{"formula": "stannite Cu2HgSnTe4", "case": "lanthanum on the mercury site, in the growth that favours it most", "xc": "r2SCAN+rVV10 with HSE06 band edges", "E_form (EF at midgap) [eV]": 1.71}